DFT results

Formula & Space group & Case & Method & Remark & Result \\
\hline
tetragonal TaMoVO6 & P-42_1m & (100) face, thickness t = 9.5 Å & WC & - & DOS within ~0.2 eV of EF 0.383 states/eV per atom \\
rhombohedral Pd3Mg4 & R-3 & Ag-for-Pd substitution (Ag_Pd), 1 out of 12 & vdW-DF3-opt1 & doubtful: it includes the strain energy of another functional's geometry & substitution energy 0.95 eV \\
rhombohedral magnesium gallium oxide (MgGa2O4) & R3m & - & evGW0@r2SCAN & - & theoretical band gap 5.15 eV \\
orthorhombic Pd2Co & Immm & (001) face, thickness t = 12.1 Å & EAM (force field) & - & surface energy γ 1.88 J m-2 \\
cubic Ti4N & Pm-3m & - & optPBE-vdW & - & K0 156 GPa \\
orthorhombic ordered Sc0.75Al0.25N & Pmmm & In-for-Sc substitution (In_Sc) (site 2 of 2), 1 out of 12 & TM & - & theoretical maximum bandgap in the neighbourhood of the Fermi energy 0.680 eV; theoretical E_LUMO − E_HOMO 0.680 eV \\
gamma-trititanium pentaoxide & C2/c & Cd-for-Ti substitution (Cd_Ti) (site 1 of 2), 1 out of 12 & DFT (PBEsol) & - & substitution energy 3.87 eV \\
Al4CoRu3 & - & (100)-oriented film, slab thickness ca. 8 Å, Miller indices {110} in the underlying cubic lattice, Si substitution at the outermost Al positions & hybrid DFT (HSE06) & - & workfunction 4.86 eV \\
cubic MnWVTi & F-43m & (110) face, thickness t = 10.6 Å & OFR2 & doubtful: it includes the strain energy of another functional's geometry & surface energy γ 2.78 J m-2 \\
tetragonal AgRuZrSc & P4mm & - & vdW-DF3-opt1 & - & DOS within ~0.2 eV of EF 0.879 states/eV per atom; ⟨vF⟩ 3.299 10⁵ m/s \\
SnSi2Ge3 & C2/m & (110) surface, 7.9 Å film, hydrogen-capped & SCAN+rVV10 & doubtful: it includes the strain energy of another functional's geometry & surface energy γ relative to the bulk crystal and gas-phase H2 0.321 J m-2 \\
orthorhombic In4Au8Zr7Hf & Amm2 & - & MACE-MPA-0 (machine-learned potential) & - & K0 121 GPa \\
rhombohedral rubidium niobate (RbNbO3) & R3m & - & hybrid DFT (HSE06) & - & CBM effective mass 1.26 m₀ \\
tetragonal In2Mg4N & I4_1/amd & (110) face, thickness t = 7.7 Å & r2SCAN+rVV10 & - & surface energy γ 1.17 J m-2 \\
monoclinic Bi2Sb2S3Te3 & P2/m & 2D form, layer count 3 & HSE06+D3 & - & electron affinity χ 4.80 eV \\
trigonal diantimony tritelluride (Sb2Te3) & P-3m1 & 2D form, layer count 2 & rVV10 & - & electron affinity χ 4.56 eV \\